{"compound": "scandium selenide (Sc₂Se₃)", "space_group": "No. 12", "method": "r2SCAN + SOC", "remark": "The undoped crystal's own electrons and holes change the coefficient by 10 μV/K or more up to 10¹⁸ per cm³ at 900 K, and the second set's often at heavier doping and lower temperature too. Those values hang on the gap, and on giving electrons and holes the same relaxation time. r2SCAN usually makes a gap too narrow. HSE06 gives these bands a gap of 1.24 eV", "undoped Seebeck coefficient with scattering by density of states (600 K) [μV/K]": 247, "undoped Seebeck coefficient with scattering by density of states (900 K) [μV/K]": 168}
{"compound": "ScAu₂Al intermetallic", "space_group": "No. 225", "method": "r2SCAN", "rms displacement along one axis at 0 K (Sc) [Å]": 0.048, "rms displacement along one axis at 0 K (Au) [Å]": 0.045, "rms displacement along one axis at 0 K (Al) [Å]": 0.058}